Computed values

CaLaCuSe3 [Pnma] | r2SCAN+rVV10 shifted to the HSE06 gap | calculated onset above band gap: 0.29 eV | onset of direct absorption at 10 per μm: 2.65 eV | direct absorption at 589 nm: 4.1 per μm | efficiency of an ideal solar cell 0.5 μm thick by direct absorption: 21.0 %
Ba2CaCo8O14Y [P1] | r2SCAN+U shifted to the HSE06 gap | calculated onset above band gap: 0.11 eV | onset of direct absorption at 10 per μm: 3.21 eV | direct absorption at 589 nm: 0.94 per μm | efficiency of an ideal solar cell 0.5 μm thick by direct absorption: 18.5 %
CsNaPtAs2 [Cmcm] | r2SCAN+rVV10 shifted to the HSE06 gap | calculated onset above band gap: 0.36 eV | onset of direct absorption at 10 per μm: 1.75 eV | direct absorption at 589 nm: 37 per μm | efficiency of an ideal solar cell 0.5 μm thick by direct absorption: 21.9 %
AsKLi2Se4 [I-42m] | r2SCAN+rVV10 shifted to the HSE06 gap | calculated onset above band gap: 0.90 eV | onset of direct absorption at 10 per μm: 3.14 eV | direct absorption at 589 nm: 0.086 per μm | efficiency of an ideal solar cell 0.5 μm thick by direct absorption: 8.4 %
BiO4Y [C2/c] | r2SCAN shifted to the HSE06 gap | calculated onset above band gap: 0.17 eV | onset of direct absorption at 10 per μm: 3.14 eV | direct absorption at 589 nm: 0.00 per μm | efficiency of an ideal solar cell 0.5 μm thick by direct absorption: 13.0 %
arsenopyrite-type RhP2 [P21/c] | r2SCAN shifted to the HSE06 gap | calculated onset above band gap: 0.58 eV | onset of direct absorption at 10 per μm: 1.62 eV | direct absorption at 589 nm: 24 per μm | efficiency of an ideal solar cell 0.5 μm thick by direct absorption: 16.0 %
Rb2S6Sc2Zr [C2/m] | r2SCAN+rVV10 shifted to the HSE06 gap | calculated onset above band gap: 0.73 eV | onset of direct absorption at 10 per μm: 3.27 eV | direct absorption at 589 nm: 0.00 per μm | efficiency of an ideal solar cell 0.5 μm thick by direct absorption: 2.1 %
TlIrF6 [R-3m] | r2SCAN shifted to the HSE06 gap | calculated onset above band gap: 0.11 eV | onset of direct absorption at 10 per μm: 1.76 eV | direct absorption at 589 nm: 0.38 per μm | efficiency of an ideal solar cell 0.5 μm thick by direct absorption: 19.9 %